transition-state theory on rev-vdW-DF2//r²SCAN+rVV10 (no better than guessing on published processes) predicts that the initial uptake of HfCl4 after the inhibitor ethanol (100 Pa; a layer with a one-molecule gap in each cell wherever it stays) on bare Co(0001) versus amorphous SiO2 with 4.1 OH per nm² (precursor at 10 Pa) (remark: this method missed its lab check on sticking probabilities; first steps on ideal surfaces, not a film's selectivity; one patch of a glass that a learned potential made; the slab has a lower form; this approach missed its lab check on selectivity; uptake on Co(0001) is rough) has a log10 of the relative uptake rate on Co(0001) versus SiO<sub>2</sub> at 250 °C of -5.8.